CaYRh2 in P4/mmm was studied in PBEsol+DMFT, where its largest local d moment surviving at long times in the paramagnet equals 0.039 μ_B, its largest instantaneous d-shell magnetic moment equals 1.088 μ_B and its quasiparticle mass enhancement equals 1.065.

CsK2InCl6 in R3 (+1% isotropic strain within the (0001) plane) was studied in r2SCAN meta-GGA, where its (0001) out-of-plane strain equals -1.341 %.